First-principles data

Crystal & Symmetry & Case & Functional & Remark & Result \\
\hline
La3Pb7(010) surface & Cmmm & 13.0 Å thick film & DFT (PBEsol) & - & surface energy 0.7 J/m² \\
Cd3Se2Te & P3m1 & - & DFT (PBE) & - & lattice constant a 4.485 Å; lattice constant c 10.98 Å; density 5.405 g/cm³; mean distance to the nearest neighbour 2.711 Å; shortest distance between two atoms 2.678 Å \\
calcium nitride bromide (Ca2NBr) & R-3m & - & HSE06@PBE & - & computed band gap 3.8 eV \\
2H-germanium carbide(10-10) surface & - & hydrogen-terminated film, 14.1 Å thick & HSE06@PBE & - & electron affinity 1.5 eV \\
CaNi2Si2 & I4/mmm & - & DFT (PBEsol) & - & density of states within about 0.2 eV of the Fermi level 0.577 states/eV per atom \\
CGeSiSn(11-20) surface & P3m1 & 7.4 Å thick film & DFT (PBE) & - & computed smallest direct gap 0.313 eV \\
cubic potassium tantalum oxide & - & Pb_K, 12.5% Pb substitution & r2SCAN meta-GGA & doubtful & net spin moment of the cell 0.172 μB; largest spin moment on one atom 0.021 μB \\
Ga5InSSe3Te2 & - & atomically thin sheet & revPBE & - & computed band gap 1.8 eV \\